Sr2PtTl4In4 (space group P4/mmm) by a learned potential, harmonic, on a structure that the potential relaxed and DFT didn't → lowest Γ-point optical phonon frequency from a machine-learned potential (negative if imaginary) 33 cm-1, MLIP highest zone-center phonon frequency without the non-analytical correction 162 cm-1, lowest vibrational wavenumber among modes that double the unit cell (machine-learned force field, negative when imaginary) -21 cm-1, largest imaginary phonon frequency from a machine-learning potential (given as negative, 0 if none) -21 cm-1, upper limit of the phonon spectrum predicted by an ML potential 167 cm-1
NaSi₃BO₈ (space group C2), element: Na by a learned potential, harmonic, on a structure that the potential relaxed and DFT didn't → lowest Γ-point optical phonon frequency from a machine-learned potential (negative if imaginary) 35 cm-1, MLIP highest zone-center phonon frequency without the non-analytical correction 1168 cm-1, lowest vibrational wavenumber among modes that double the unit cell (machine-learned force field, negative when imaginary) 37 cm-1, largest imaginary phonon frequency from a machine-learning potential (given as negative, 0 if none) 0 cm-1, upper limit of the phonon spectrum predicted by an ML potential 1231 cm-1, first moment of the normalised phonon DOS from a machine-learned potential 567 cm-1
intermetallic NaIn₂ (space group Imma) by a learned potential, harmonic, on a structure that the potential relaxed and DFT didn't → lowest Γ-point optical phonon frequency from a machine-learned potential (negative if imaginary) 47 cm-1, MLIP highest zone-center phonon frequency without the non-analytical correction 155 cm-1, lowest vibrational wavenumber among modes that double the unit cell (machine-learned force field, negative when imaginary) 25 cm-1, largest imaginary phonon frequency from a machine-learning potential (given as negative, 0 if none) 0 cm-1, upper limit of the phonon spectrum predicted by an ML potential 170 cm-1, first moment of the normalised phonon DOS from a machine-learned potential 101 cm-1
intermetallic K₄AgSnBi₂ (space group Pma2) by PET-MAD, harmonic, on a structure that the potential relaxed and DFT didn't → lowest Γ-point optical phonon frequency from a machine-learned potential (negative if imaginary) -35 cm-1, MLIP highest zone-center phonon frequency without the non-analytical correction 168 cm-1, lowest vibrational wavenumber among modes that double the unit cell (machine-learned force field, negative when imaginary) -37 cm-1, largest imaginary phonon frequency from a machine-learning potential (given as negative, 0 if none) -37 cm-1, upper limit of the phonon spectrum predicted by an ML potential 170 cm-1